DFT results

Task: estimate the r2SCAN+rVV10 result for (Nd, Ta) co-doped anatase TiO₂ (1 Nd_Ti + 1 Ta_Ti in 8 f.u.) (most stable of the configurations tested, unstressed, P1 space group) (remark: not checked against measurements).
Answer: effective coordination number of Nd 5.8, maximum Nd displacement from the ideal position 0.16 angstrom, average bond length at the Ta sites 1.971 angstrom, shortest Ta–X bond (X = any bonded atom) 1.920 angstrom, effective coordination number of Ta 5.9 and maximum Ta displacement from the ideal position 0.15 angstrom

Task: estimate the r2SCAN+rVV10 result for Nd-doped tetragonal (P42/nmc) Hf₀.₅Zr₀.₅O₂ with Nd on 18.8% of cation sites and compensating vacancies on 4.69% of O sites (zero pressure, one Hf₁₃Zr₁₃Nd₆O₆₁ SQS) (remark: the tetragonal cell is distorted, and is tetragonal only on average; nearer to cubic than to tetragonal).
Answer: effective coordination number of Nd 7.4, d_mean(Nd), bond length 2.406 angstrom, effective coordination number of Hf 6.6, d_mean(Hf), bond length 2.129 angstrom, effective coordination number of Zr 6.6 and d_mean(Zr), bond length 2.153 angstrom